{"compound": "NaCa5O6", "space_group": "C2/m, no. 12", "method": "r2SCAN meta-GGA", "density of states at the Fermi level [per eV per atom]": 0.63}
{"compound": "Ta3Mo2Pd", "space_group": "P4/mmm, no. 123", "method": "r2SCAN meta-GGA", "density of states at the Fermi level [per eV per atom]": 0.71}
{"compound": "LaNiP", "space_group": "P63/mmc, no. 194", "method": "r2SCAN meta-GGA", "density of states at the Fermi level [per eV per atom]": 0.50}
{"compound": "Zr3FeZn2", "space_group": "Cmmm, no. 65", "method": "r2SCAN meta-GGA", "density of states at the Fermi level [per eV per atom]": 0.56}
{"compound": "BaRhSn4", "space_group": "Cmcm, no. 63", "method": "r2SCAN meta-GGA", "density of states at the Fermi level [per eV per atom]": 0.41}
{"compound": "Ti2Co3Ni", "space_group": "R-3m, no. 166", "method": "r2SCAN meta-GGA", "density of states at the Fermi level [per eV per atom]": 0.85}
{"compound": "Pd7Sn3", "space_group": "C2/m, no. 12", "method": "r2SCAN meta-GGA", "density of states at the Fermi level [per eV per atom]": 0.45}
{"compound": "Sc6VBi2", "space_group": "P-62m, no. 189", "method": "r2SCAN meta-GGA", "density of states at the Fermi level [per eV per atom]": 0.60}
{"compound": "AgAu4Al", "space_group": "Cmmm", "method": "r2SCAN meta-GGA", "density of states at the Fermi level [per eV per atom]": 0.30}
{"compound": "Ca2Mg3Sn4", "space_group": "Cmce", "method": "r2SCAN meta-GGA", "density of states at the Fermi level [per eV per atom]": 0.57}
{"compound": "La2PdSn3", "space_group": "Cm, no. 8", "method": "r2SCAN meta-GGA", "density of states at the Fermi level [per eV per atom]": 0.52}
{"compound": "Cu3TiTe3Se", "space_group": "R3m", "method": "r2SCAN+rVV10", "density of states at the Fermi level [per eV per atom]": 0.94}
{"compound": "K3LiZn2F9", "space_group": "P-3m1, no. 164", "method": "r2SCAN meta-GGA", "density of states at the Fermi level [per eV per atom]": 0.19}
{"compound": "SrMg9In3", "space_group": "C2/m, no. 12", "method": "r2SCAN meta-GGA", "density of states at the Fermi level [per eV per atom]": 0.36}
{"compound": "Ba2PdAu3Zn4", "space_group": "P-4m2", "method": "r2SCAN meta-GGA", "density of states at the Fermi level [per eV per atom]": 0.47}
{"compound": "Ti6P2O", "space_group": "C2/m, no. 12", "method": "r2SCAN meta-GGA", "density of states at the Fermi level [per eV per atom]": 0.57}
{"compound": "Ta2V3Al", "space_group": "R-3m, no. 166", "method": "r2SCAN meta-GGA", "density of states at the Fermi level [per eV per atom]": 0.94}
{"compound": "Ag3MnBr7", "space_group": "Cm, no. 8", "method": "r2SCAN+U+rVV10", "density of states at the Fermi level [per eV per atom]": 0.54}
{"compound": "BaPt4Au8", "space_group": "I4/mmm, no. 139", "method": "r2SCAN meta-GGA", "density of states at the Fermi level [per eV per atom]": 0.46}
{"compound": "Sc5MgNi4", "space_group": "P4/mmm, no. 123", "method": "r2SCAN meta-GGA", "density of states at the Fermi level [per eV per atom]": 0.67}
{"compound": "LaNi2GaSb", "space_group": "P4/nmm, no. 129", "method": "r2SCAN meta-GGA", "density of states at the Fermi level [per eV per atom]": 0.54}
{"compound": "MoNi15Zn4", "space_group": "P4/mmm, no. 123", "method": "r2SCAN meta-GGA", "density of states at the Fermi level [per eV per atom]": 0.61}
{"compound": "LaY5Ag6", "space_group": "Cmmm", "method": "r2SCAN meta-GGA", "density of states at the Fermi level [per eV per atom]": 0.62}
{"compound": "Sr2Ru2O7", "space_group": "Fd-3m, no. 227", "method": "r2SCAN meta-GGA", "density of states at the Fermi level [per eV per atom]": 0.22}